DFT results

a-Ga-Zn-O (cation ratio Ga:Zn = 1:2), Zn atom (bonded to 4 O at 1.90 to 2.07 Å), defect-free, quenched sample 5 by r²SCAN (remark: such values missed their lab check; a learned potential made the glass) -> quadrupole coupling C_Q of ⁶⁷Zn 24.3 MHz, field-gradient asymmetry η 0.88
a-In-Zn-O (cation ratio In:Zn = 1:3), Zn atom (bonded to 4 O; 3.69 Å from the defect) at interstitial H (charge +1; as a hydroxyl; nearest metals Zn at 2.4 Å, Zn at 2.4 Å, Zn at 2.6 Å, In at 2.6 Å and In at 2.9 Å) by LAK on r2SCAN geometries (remark: such values missed their lab check; a learned potential made the glass) -> quadrupole coupling C_Q of ⁶⁷Zn 18.4 MHz
a-Ga-Zn-O (cation ratio Ga:Zn = 1:5), Zn atom (bonded to 4 O; 3.64 Å from the defect) at an O vacancy with one H 2.6 Å away (charge -1; as H on metal; the missing O was bonded to 1 Ga and 2 Zn; the metals nearest to the vacant site are Zn at 1.4 Å, Zn at 1.5 Å, Zn at 1.8 Å, Ga at 2.5 Å and Zn at 2.9 Å) by LAK on r2SCAN geometries (remark: such values missed their lab check; a learned potential made the glass; it may ionize in a larger cell; metals trap two of the electrons, and in HSE06 such forms are almost never as stable as charge +1) -> quadrupole coupling C_Q of ⁶⁷Zn 29.6 MHz
a-In-Zn-O (cation ratio In:Zn = 1:2), Zn atom (bonded to 4 O; 3.45 Å from the defect) at an O vacancy holding one H (charge +1; as H on metal; the missing O was bonded to 3 In and 2 Zn; nearest metals Zn at 1.9 Å, In at 2.1 Å, In at 2.5 Å, In at 2.7 Å and Zn at 2.7 Å) by HSE06 on r2SCAN geometries (remark: such values missed their lab check; a learned potential made the glass) -> quadrupole coupling C_Q of ⁶⁷Zn 22.9 MHz